1. KSc4As3Te2 (P63/mmc): r2SCAN shear modulus G 37 GPa, tensile modulus 91 GPa
2. Cs6TlPb5Br18 (P-1, #2): r2SCAN+rVV10 shear modulus G 7 GPa, tensile modulus 18 GPa